Simulation summary

DFT-r2SCAN gives the (001) surface of RbAuBr4 (P21/c) (8.7 Å film) an ionization potential of 7.0 eV.
TASK gives a two-dimensional structure of monoclinic SnSSe (P2/m) (2 layers) an ionization potential of 6.6 eV.